First-principles data

Calculations on Hf2N2Po (space group P63/mmc) with DFT (r2SCAN) yield a shear modulus of 61 GPa and a Young's modulus of 158 GPa. Calculations on trigonal Se₂S₇ (space group P3₁) with r2SCAN+rVV10 yield a shear modulus of 5 GPa and a Young's modulus of 14 GPa.